Computed values

MS-B86bl run on Ti2MoAl [P4/mmm], neutral Ti vacancy, 32-atom cell finished: density of states within about 0.4 eV of the Fermi level = 0.786 states/eV per atom
BLYP run on Ga₂Cu₂LaMg [No. 164] finished: computed band gap = 0.00 eV